[HSE] Mn5Ga6 (Immm), (001) slab, 11.8 Å film: D(E) averaged from about 0.2 eV below to about 0.2 eV above E_F = 0.344 states/eV per atom, spin polarization near the Fermi level = -27.17 %, maximum local spin moment = 4.252 Bohr magnetons